DFT results

Within r2SCAN+rVV10, tetragonal InNbTe3 [P4/nmm, tetragonal] is found to have an average volume per atom of 29 Å³ per atom.
Within r2SCAN, monoclinic LaCu3O6 [P2_1/m, monoclinic] is found to have a D_calc of 5.85 g/cm3 and an energy of cohesion of 4.67 eV atom⁻¹.
monoclinic V3As2O9 [P2_1, monoclinic] was studied in r2SCAN+U, where its calculated smallest direct band-gap energy E_g,dir equals 2.04 eV and its calculated band-gap energy (incl. SOC) equals 1.93 eV.
Rb2PaTiTe6 [Fm-3m] was studied in r2SCAN+rVV10, where its shear modulus equals 19 GPa and its Young modulus equals 51 GPa.